Calculations on a 2D form of Ga₂TeS with PBE yield an a-axis lattice constant of 3.896 angstrom, a mean nearest-neighbour distance of 2.498 angstrom, an out-of-plane distance between the outermost atoms of 4.799 angstrom and a mean S–neighbor distance (3 nearest neighbors) of 2.444 angstrom.

With HSE06@PBE, we obtain for Cs2PbCdCl6 [P4/mmm] a theoretical energy gap of 2.0 eV.

Calculations on a 2D form of SnPtS₂TeSe with HSEsol (remark: doubtful: it includes the strain energy of another functional's geometry) yield an E_mix (reference: SnPtS₂Se₂ and SnPtS₂Te₂ sheets of the same type) of 1.501 meV/atom.

With r2SCAN, we obtain for a W dopant on a Nb site (W_{Nb}) (site 1 of 3) in monoclinic Nb₄As₃P [#5] (1 in 16) an a-axis lattice constant of 4.840 angstrom, a b-axis length of 11.64 angstrom, a lattice constant c of 4.841 angstrom, a mean dopant-site bond length (CN = 6) of 2.577 angstrom and a change in cell volume per atom of -0.635 %.

With PBEsol, we obtain for a 2D form of ZrTiPt₂Se₄Te₄ an E_mix (reference: TiPtSe₂Te₂ and ZrPtSe₂Te₂ sheets of the same type) of 3.446 meV/atom.

With PBEsol, we obtain for CoNiCu2 [Pmmm] a bulk modulus B_0 of 195 GPa.

With PBEsol, we obtain for a Sb dopant on a Si site (Sb_{Si}) (next to 3 Ge and 1 Si) in rhombohedral Sn₄GeSi₃ [#160] (under +1% of biaxial strain in the (0001) plane, 1 in 12) (remark: doubtful) a DOS near E_F (about ±0.4 eV) of 0.228 states/eV per atom.

Calculations on the (010) surface of orthorhombic CrTiHfN₃ [#44] (4.3 Å film) with r2SCAN yield a mean nearest-neighbour distance of 2.087 angstrom, a separation of the film's two opposite outermost atomic planes of 2.587 angstrom and a minimum nearest-neighbour distance of 2.042 angstrom.